formula & system & functional & remark & ¹⁷O quadrupolar coupling constant C_Q [MHz] \\
\hline
a-InGaZnO4 (cooling rate 270 K/ps) & O atom (bonded to 1 In and 2 Ga; 2.94 Å from the defect) at an O vacancy holding one H (charge +1; as H on metal; the missing O was bonded to 1 Ga and 3 Zn; nearest metals Ga at 1.8 Å, Zn at 2.1 Å, Zn at 2.3 Å, Zn at 2.8 Å and Zn at 2.9 Å) & HSE06 on r2SCAN geometries & such values missed their lab check; a learned potential made the glass & 5.24 \\